rhombohedral Dy1 Na1 O2 in R-3m, no. 166 by DFT-PBEsol -> net spin moment 1.25 μB per atom
FePbTeO6 in P-31c by DFT-PBEsol -> net spin moment 0.22 μB per atom